DFT results

At the MACE-MPA-0+D3(BJ) (machine-learned potential) level, ilmenite cadmium metastannate [R-3] shows a volume per atom of 13.2 A^3/atom.

At the MACE-MPA-0 (machine-learned potential) level, YGdCuO4 [Cmcm] (remark: without LO-TO splitting) shows a highest-frequency Γ mode without LO–TO splitting of 563 cm-1.

According to r2SCAN+D3(BJ)-ATM, yttrium orthoniobate [P-4m2] has a computed E_gap of 2.09 eV. When YNbO4 (C2/c) is measured, the optical gap is 4.3 eV (luminescence excitation spectrum).

According to DFT-PBEsol, NbMoN2 [P-6m2] has a D_calc of 8.769 g/cm3, an average nearest-neighbor distance ⟨dNN⟩ of 2.181 Å, a unit-cell parameter a of 2.891 Å, a c-axis lattice parameter of 5.675 Å and a Nb-site bond length averaged over the 6 nearest neighbours of 2.209 Å.